First-principles data

Crystal & Space group & Case & Functional & Softest optical mode frequency at q = 0 (negative if unstable) [1/cm] \\
\hline
indium gallium phosphide In3GaP4 & P-43m & uniaxial strain ∥ [110]: -3%, transverse dimensions constant & MACE-MPA-0+D3(BJ) (machine-learned potential) & 59.59 \\
cubic InAs & F-43m & under uniaxial strain of +1.5% in the [111] direction & PET-OMat-S+D3(BJ) (machine-learned potential) & 205.1 \\
BaSiCO & P3m1 & - & DFT-PBEsol & 110.8 \\
Si2GeSn & P3m1 & - & DFT-PBE & 57.42 \\
NbNCl & Pmn21 & - & SevenNet-0 (machine-learned potential) & 39.64 \\
Pd3Ni3Zn2N2 & P4mm & - & MACE-MPA-0 (machine-learned potential) & 57.30 \\
cadmium mercury telluride CdHgTe2 & P-4m2 & +2% (100) biaxial strain, out-of-plane dimension fixed & SevenNet-0+D3(BJ) (machine-learned potential) & 23.10 \\
trigonal Se & - & - & DFT-PBE & 91.34 \\